| crystal | symmetry | case | method | result | observed |
|---|---|---|---|---|---|
| B3 magnesium telluride | - | - | hybrid DFT (HSE06) | computed smallest direct gap 3.272 eV | band gap 3.4 eV (zincblende, direct, low temperature) |
| ZnAu2F8 | C2/m | - | hybrid DFT (HSE06) | computed smallest direct gap 3.579 eV | - |
| Ca4As2BrI | R-3m | +4.5% shear strain between [11-20] and [1-100] | DFT (r2SCAN) | nearest-neighbor distance averaged over all atoms 2.974 Å; distance from iodine to the closest atom in its first coordination shell 3.361 Å; longest center-to-vertex distance in the I coordination polyhedron 3.437 Å | - |
| LuRu₂Ga₂B | P4/mmm | - | MS2 | mean density of states in a window of roughly ±0.2 eV centred on EF 0.297 states/eV per atom | - |